With DFT (PBEsol), we obtain for Ru self-diffusion along the coincidence interface of Ru(0001) with Al-terminated α-Al2O3(0001) (periodic interface cell with 3:1 surface cells, 30° between the lattices, Al2O3 strain -1.6% × -1.6%) (remark: the same calculation in r2SCAN missed its lab check; an idealized interface; the cell's two interfaces act on each other across the thin layer) a formation energy of the Ru self-interstitial atom (SIA) of 4.49 eV.